First-principles data

formula  symmetry  method  log moment slope with log volume  hydrostatic bulk modulus [GPa]
GaLa5Mg4  P4/mmm  r2SCAN  3.20  36.4
MnRu3Y2  R-3m  r2SCAN  2.55  133
AgNiAuO4  Imma  r2SCAN+U  0.31  133
MnPd3  P63/mmc  r2SCAN  0.11  161
LaMn4Si2  Cmmm  r2SCAN  0.68  81.6
CoIrZr4  I422  r2SCAN  2.91  120
P2SbY4  Cmcm  r2SCAN+rVV10  0.00  77.9
GeMnSc  P4/nmm  r2SCAN  0.84  88.3
V6Ge5  Ibam  r2SCAN  5.05  122
Sc8FeCu2  C2/m  r2SCAN  5.82  70.5
Ga4LuTi2  I4/mmm  r2SCAN  1.29  105
Cr2PdTe6  P-31m  r2SCAN+rVV10  0.33  34.3
Ni6TiZn  P4/mmm  r2SCAN  1.52  202
GaPd6W  P4/mmm  r2SCAN  5.17  200
Co2CuIrSc4  R-3m  r2SCAN  1.47  109
Co5CuGa4  P4/mmm  r2SCAN  1.40  172